Task: estimate the PBE0-D3(BJ)//ωB97X-D3(BJ) result for gas-phase abstraction from AlCl3 by SiCl3 to form AlCl2 and SiCl4.
Answer: reaction enthalpy at 298 K 24.2 kJ/mol

Task: estimate the harmonic transition-state theory on optB88-vdW//rev-vdW-DF2 result for the reaction MoCp2Cl2* + AlH2* → MoCp2Cl* + AlH2Cl* on Mo(110) (remark: the same calculation in rev-vdW-DF2 missed its lab check on barriers; the path may rise further; the barrier may be far too high, as the path may not begin at the reactant's lowest pose; only an estimate, as no saddle converged).
Answer: log10 of the forward rate constant in s⁻¹ (200 °C, per site at unit coverages) 3.4, log10 of the forward rate constant in s⁻¹ (300 °C, per site at unit coverages) 4.9, log10 of the forward rate constant in s⁻¹ (400 °C, per site at unit coverages) 6.1 and log10 of the backward rate constant in s⁻¹ (300 °C, per site at unit coverages) -20.1

Task: estimate the ωB97X-D3(BJ) result for gaseous Ru(Me-amd)2(CO)⁺ (doublet, cation of: carbonylbis(N,N'-dimethylacetamidinato)ruthenium).
Answer: Hirshfeld charge on the Ru atom 0.60 e, Hirshfeld charge on each N,N'-dimethylacetamidinato ligand 0.16 e, Hirshfeld charge on the carbonyl ligand 0.08 e, Hirshfeld spin population on the Ru atom 0.54, Hirshfeld spin population on each N,N'-dimethylacetamidinato ligand 0.22 and Hirshfeld spin population on the carbonyl ligand 0.03

Q: What does HSE06 on r²SCAN geometries give for an In atom (bonded to 4 O at 2.03 to 2.18 Å) in InGaZnO4 quenched into the amorphous state at 3 K ps⁻¹ (defect-free, quenched sample 5) (remark: such values missed their lab check, which had only other elements; a learned potential made the glass)?
A: The quadrupole coupling C_Q of ¹¹⁵In is -290 MHz.

Q: What does PBEsol on r²SCAN geometries give for H occupying an interstitial site at a (4,2)-type single Shockley fault lying in the (0001) plane of silicon carbide (SiC) (P63mc, #186) (6H polytype, Zhdanov numbers counted towards the Si face, charge +1) (remark: not checked against measurements)?
A: The segregation energy (on the lowest site in or beside the fault, negative if bound, from the side of the polar fault on which the guest's energy is lower) is 0.000 eV.

Q: What does r²SCAN+rVV10//rev-vdW-DF2 give for the dissociation of adsorbed CH3C(O)CHCCH into adsorbed CH3CCHCCH and O on the Al/Ir-terminated IrAl(110) surface (remark: not checked against measurements)?
A: The reaction energy (each species adsorbed separately) is 0.07 eV.

Q: What does transition-state theory on rev-vdW-DF2//r²SCAN+rVV10 give for the reaction MoCl5 → MoCl4* + Cl* on pristine Ru(0001) (1.01 nm² cell, gas at 10 Pa) (remark: this method missed its lab check on sticking probabilities)?
A: The log10 of the net rate per site in s⁻¹, ignoring competing reactions (150 °C) is 4.2, the log10 of the net rate per site in s⁻¹, ignoring competing reactions (250 °C) is 4.1, the log10 of the net rate per site in s⁻¹, ignoring competing reactions (350 °C) is 4.1 and the log10 of the net rate per site in s⁻¹, ignoring competing reactions (450 °C) is 4.0.

Task: estimate the rev-vdW-DF2 result for an ordered monolayer of the amine C4H11N (R-NH2 → RNH2*, R = butyl) on WO3(001) (monoclinic, clean surface) (remark: this kind of calculation missed its lab check).
Answer: packing density with the lowest energy per molecule (out of 1.84 and 3.69) 3.69 molecules/nm²